DFT results

At the DFT-PBEsol level, In$_6$PNAs$_4$ [Pmm2] (m/n superlattice, m = 2, n = 2) shows an enthalpy of formation of -0.10 eV atom⁻¹.
According to SevenNet-l3i5 (machine-learned potential), NbTaLiKO$_6$ [R3] (m/n superlattice, m = 1, n = 1) (remark: doubtful) has an enthalpy of formation of -2.53 eV atom⁻¹.